{"compound": "aqueous acid attack by H3O⁺ on cluster-modeled low-k organosilicate (Si(OH)3-CH3) with hydrolytic Si-C bond rupture", "system": "4 further explicit waters, etchant at 1 mol/L, dissociative path", "method": "ωB97M-V/SMD//B3LYP-D4", "remark": "this method missed its lab check; probably too high, as the hydronium must stay beside the bond", "Gibbs energy of the reactant complex relative to the separated reactants (25 °C) [kJ/mol]": 23.1, "Gibbs energy of the first intermediate relative to the separated reactants (with the bond broken and nothing in its place, 25 °C) [kJ/mol]": 124.3, "Gibbs energy of the second intermediate relative to the separated reactants (with the bond broken and nothing in its place, 25 °C) [kJ/mol]": 130.7, "Gibbs energy of the product complex relative to the separated reactants (25 °C) [kJ/mol]": -63.3}
{"compound": "zircon-type hafnium orthosilicate", "system": "vanadium at the Hf position, charge -2, spin 3/2, about C2v symmetry, nucleus: Si with 4 O at 1.60 to 1.64 Å, 3.49 Å from the atom with the most spin, mean of 2 alike", "method": "DD-PBE0 on HSE06 geometries", "remark": "the isotropic part lacks core polarization", "isotropic ²⁹Si hyperfine coupling a [MHz]": -1.50, "axial ²⁹Si hyperfine coupling b (A∥ = a + 2b) [MHz]": -0.37}
{"compound": "rhombohedral indium gallium zinc oxide (ZnInGaO4)", "space_group": "R3m", "system": "Ag at the In position, ordered model, neutral, 2 unpaired electrons", "method": "r2SCAN", "on-site force constant of Ag (softest direction) [eV/Å²]": 12.2, "on-site force constant of Ag (intermediate direction) [eV/Å²]": 18.2, "on-site force constant of Ag (stiffest direction) [eV/Å²]": 18.2}
{"compound": "dangling bond on a Ga atom bonded to three N, with H added, near the interface of Si3N4 on GaN(1-100)", "system": "0.6 Å into the GaN from interface 1", "method": "HISS", "remark": "one site in one model; a metastable level in HSE06; a lower structure may be missing; the carrier is trapped on other atoms nearby; the same calculation in HSE06 missed its lab check", "transition level above valence band of GaN (+1/0) [eV]": 1.36}
{"compound": "amorphous mixed oxide of indium, gallium and zinc in the atomic proportions 3:1:1", "system": "In atom (bonded to 5 O; 3.39 Å from the defect) at an O vacancy holding one H (charge +1; as H on metal; the missing O was bonded to 2 In and 2 Zn; nearest metals Zn at 1.7 Å, Zn at 1.8 Å, In at 2.5 Å, In at 2.7 Å and Zn at 3.6 Å)", "method": "r2SCAN", "remark": "such values missed their lab check, which had only other elements; a learned potential made the glass", "quadrupole coupling C_Q of ¹¹⁵In [MHz]": -211, "field-gradient asymmetry η": 0.30}
{"compound": "In-Ga-O in the amorphous phase (In:Ga at. ratio 1:2)", "system": "O atom (of a hydroxyl; neighbours Ga at 2.03 Å (which has 5 O), Ga at 2.03 Å (5 O), In at 2.15 Å (6 O); H at 0.971 Å; 0.97 Å from the defect) at an O vacancy holding two H (charge +2; as one H on metal and a hydroxyl; the missing O was bonded to 2 In and 1 Ga; nearest metals Ga at 1.9 Å, In at 2.7 Å, Ga at 3.0 Å, Ga at 3.2 Å and In at 3.4 Å)", "method": "LAK on r2SCAN geometries", "remark": "such values missed their lab check; a learned potential made the glass", "quadrupole coupling C_Q of ¹⁷O [MHz]": -6.73, "field-gradient asymmetry η": 0.35}
{"compound": "Si(100)-(2×1), with one H on each dimer atom", "system": "etch step (*Si)2(*SiH)Si• + BCl3(g) → (*Si)2(*SiH)SiCl + BCl2(g) (the dangling bond taking Cl from BCl3), 1.18 nm² cell", "method": "r2SCAN+rVV10", "change in the cell's outward dipole (at the transition state, from the surface before the step) [e Å]": -0.37, "Hirshfeld charge of the reacting Si atom (at the transition state) [e]": 0.09, "Hirshfeld charge of the reacting B atom (at the transition state) [e]": 0.05, "Hirshfeld charge of the reacting Cl atom (at the transition state) [e]": -0.02, "change in the cell's outward dipole (after the step, with any gaseous product gone, from the surface before the step) [e Å]": -0.12}
{"compound": "wurtzite AlN alloyed with Ca and Hf at 8.33% and 8.33% of the cation sites, respectively", "system": "(0001) film at -3% biaxial strain, one quasi-random Al40Ca4Hf4N48 cell, uniform polarization reversal through the layered hexagonal structure", "method": "r2SCAN+rVV10", "remark": "not checked against measurements", "switching barrier [meV per formula unit]": 591.5, "energy of the reversed state relative to the start, with the dopants left in place [meV per formula unit]": 19.0, "spontaneous polarization (half the charge switched along c) [μC/cm²]": 138.7}
{"compound": "baddeleyite-type hafnium dioxide", "system": "complex formed by Sc at the Hf position and Ta at the Hf position, charge +1, spin 1/2, about C1 symmetry, nucleus: Hf with 7 O at 2.04 to 2.24 Å, 2.24 Å from the atom with the most spin", "method": "PBEsol on HSE06 geometries", "net spin on the atom (in its Voronoi cell) [electrons]": -0.009}
{"compound": "uncovered (111) face of copper", "system": "band of the N-H stretch of NH bonded to C and two Cu (one mode per cell) at the reacting site after the step aniline → NHPh* + H* (aniline dissociates at a bond to H), 0.9 nm² cell", "method": "rev-vdW-DF2", "remark": "not checked against measurements; the product may have lower forms", "infrared intensity (per cell, field normal to the surface) [km/mol]": 0.5}
{"compound": "H-free amorphous silicon oxycarbide with 9 at.% C (Si42C10O64 model)", "system": "reaction Si-O + CH3OH → Si-OCH3 + H-O of one molecule with one Si-O bond, at one 1.67 Å bond picked for a low transition state, with the attacked Si bonded to 4 O, and the leaving O to 2 Si at an angle of 158° to the bond", "method": "PBE0-D3(BJ) on r2SCAN+rVV10 geometries", "remark": "barely checked against measurements; the glass is a bond-switching model; other bonds change too; probably about 0.2 eV too low, to judge by coupled cluster on molecules; includes the molecule's move from another atom, where it may react more easily", "activation barrier (from the molecule's lowest state beside the bond) [eV]": 0.59}
{"compound": "amorphous Si3N4 at surface coverages of 4.3 nm⁻² for NH2 and 4.3 nm⁻² for NH", "system": "band of the antisymmetric Si-C stretch of CH3 bonded to Si (mixed with the rock of CH3 bonded to Si; the lower in wavenumber of 2 such; 2 modes per cell) at the reacting site after the step N-H* + SiMe3(NMe2) → N-SiMe3* + HNMe2, 1.2 nm² cell", "method": "rev-vdW-DF2", "remark": "such values missed their lab check in r2SCAN+rVV10; one small patch, and a learned potential made the glass; the product may have lower forms", "harmonic wavenumber (intensity-weighted mean) [cm-1]": 666}
{"compound": "O vacancy holding one H in amorphous Sn-Zn oxide (Sn:Zn = 1:1)", "system": "Fermi level at the conduction band minimum, against ½O2 and ½H2", "method": "r2SCAN", "remark": "a learned potential made the glass; not checked against measurements", "standard deviation over sites of the formation energy (charge +1) [eV]": 0.51}
{"compound": "18.6 F/nm² adsorbed on the initially bare 4H-SiC (11-20) surface", "system": "1.07 nm² cell", "method": "r2SCAN+rVV10", "remark": "a rebuilt layer, which a real surface needn't reach", "mean Bader charge (added F bonded to 1 Si) [e]": -0.86, "mean F-Si bond length (added F bonded to 1 Si) [Å]": 1.575}
{"compound": "clean GaAs(110) slab", "system": "C atom (bonded to 3 H and Pt; C-Pt 2.03 Å) of intact adsorbed Pt(MeCp)Me3, coverage 0.74 per nm²", "method": "r2SCAN+rVV10", "remark": "partly dissociated, with a bond stretched by over 18%", "bond length C-H [Å]": 1.09, "height above the adsorbate-free surface's top heavy atom [Å]": 2.9}
{"compound": "wurtzite gallium(III) nitride", "system": "complex formed by Sc at the Ga position and interstitial N, net spin 1 μB at charge +2 and 2 μB at charge +1", "method": "DD-r2SCAN", "remark": "from an extrapolated curve; such values missed their lab check", "relaxation energy (charge +2, from the geometry of charge +1) [eV]": 1.09, "Huang Rhys factor (charge +2, from the geometry of charge +1)": 24}